L12 InAg3, Li atom occupying an Ag lattice site, 1 of 24 replaced
functional: SOGGA
remark: doubtful
mean density of states in a window of roughly ±0.4 eV centred on EF: 0.306 states/eV per atom